DFT results

* Ag5 Ba2 Zn3 (P-4m2): r2SCAN mean Bader charge (Ba) 1.29 e, mean Bader charge (Ag) -0.41 e, mean Bader charge (Zn) -0.18 e
* C3H10BaNO9P3 (P-1): r2SCAN+rVV10 bulk modulus 40 GPa
* YAcUO6 (P-31c): r2SCAN shifted to the HSE06 gap refractive index at 589 nm (across c) 2.03, refractive index at 589 nm (along c) 1.91
* Ni1 Te2 Ti6 (P-62m): r2SCAN mean Bader charge (Ti) 0.98 e, mean Bader charge (Ni) -2.30 e, mean Bader charge (Te) -1.79 e
* Bi1 Pd6 Zn2 (C2/m): r2SCAN electrons per atom (filled shells, Pd 4d) 9.5, band centre from the Fermi level (filled shells, Pd 4d) -2.70 eV, electrons per atom (filled shells, Zn 3d) 10, band centre from the Fermi level (filled shells, Zn 3d) -7.17 eV, electrons per atom (filled shells, Bi 6s) 1.8, band centre from the Fermi level (filled shells, Bi 6s) -11.30 eV
* Br12 Ge3 In1 Rb4 (Im-3m): r2SCAN+rVV10 plasma frequency 1.87 eV, rms Fermi velocity 6.80 ×10⁵ m/s, resistivity times mean free path 97.2 ×10⁻¹⁶ Ω m²
* La2PtSi3 (Fmmm): r2SCAN mean Bader basin volume (La) 22.0 Å³, mean Bader basin volume (Pt) 27.4 Å³, mean Bader basin volume (Si) 20.3 Å³
* Ga1 Pd1 Pt1 Ti1 (F-43m): r2SCAN formation energy -0.78 eV per atom
* La2CuGa3 (Fmmm): r2SCAN resistivity times mean free path along worst axis 29.0 ×10⁻¹⁶ Ω m²
* TlHCO2 (Pnna): r2SCAN field gradient Vzz (Tl) -11.1 ×10²¹ V/m², field gradient's asymmetry (Tl) 0.43, field gradient Vzz (H) 2.49 ×10²¹ V/m², field gradient's asymmetry (H) 0.03, quadrupole coupling size (H) 0.172 MHz, highest NQR line (H) 0.130 MHz
* Sc4Zr3O12 (P1): r2SCAN bulk over shear modulus 2.40, longitudinal sound speed 7.91 km/s, transverse sound speed 4.09 km/s, mean sound speed 4.58 km/s, Debye temperature 600 K, minimum lattice thermal conductivity 1.7 W/(m K)
* F6 Ga2 Mg1 (C2/c): r2SCAN gap slope with pressure 119 meV/GPa, calculated gap slope with log volume -2.79 eV, calculated least direct gap slope with log volume -2.69 eV, hydrostatic bulk modulus 23.4 GPa
* Am1 K1 S2 (R-3m): HSE06 calculated least direct gap 2.14 eV
* Al1 O4 V1 (C2/m): r2SCAN bulk over shear modulus 2.01, longitudinal sound speed 8.88 km/s, transverse sound speed 4.86 km/s, mean sound speed 5.42 km/s, Debye temperature 734 K, minimum lattice thermal conductivity 2.1 W/(m K)
* Br5 K4 Tl1 (Immm): r2SCAN shifted to the HSE06 gap + SOC refractive index at 589 nm (along a) 1.78, refractive index at 589 nm (along b) 1.83, refractive index at 589 nm (along c) 1.78
* Br6 Cd2 Hg1 In2 (P2/m): r2SCAN+rVV10 states at Fermi level with spin-orbit coupling 0.03 per eV per atom
* Ga2 Se2 Zr5 (Cmce): r2SCAN resistivity times mean free path along worst axis 45.5 ×10⁻¹⁶ Ω m²
* Si1 Sn1 Y1 (Cmcm): r2SCAN resistivity times mean free path along worst axis 30.5 ×10⁻¹⁶ Ω m²
* As4 Br1 O6 Tl1 (P6/mmm): r2SCAN+rVV10 field gradient Vzz (Tl) 3.85 ×10²¹ V/m², field gradient's asymmetry (Tl) 0.00, field gradient Vzz (As) -24.9 ×10²¹ V/m², field gradient's asymmetry (As) 0.00, quadrupole coupling size (As) 187 MHz, highest NQR line (As) 93.6 MHz
* Li2 Mg2 Pd1 Ru1 Sn2 (P-4m2): r2SCAN absorption of a small sphere in water (400 to 700 nm) 27 μm²/μm³, absorption of a small sphere in water (700 to 1350 nm) 6.4 μm²/μm³
* Ca2 Zn17 (R-3m): r2SCAN electrons per atom (filled shells, Zn 3d) 10, band centre from the Fermi level (filled shells, Zn 3d) -7.72 eV
* Cd1 F4 Na2 (Pbam): r2SCAN electron density of states mass 0.56 m_e, effective density of conduction states at 300 K 1.1e+19 per cm³, distance to the next conduction band 1.24 eV, hole mass 6.9 m_e, hole density of states mass 7.0 m_e, effective density of valence states at 300 K 4.6e+20 per cm³
* C26H32Cl2N4NiO2 (P-1): r2SCAN+rVV10 volume 8.8 Å³ per atom
* Ni9 Sn2 V1 (P4/mmm): r2SCAN (remark: metallic, and in good metals electrons carry most of the heat) bulk over shear modulus 2.20, longitudinal sound speed 5.85 km/s, transverse sound speed 3.11 km/s, mean sound speed 3.48 km/s, Debye temperature 453 K, minimum lattice thermal conductivity 1.3 W/(m K)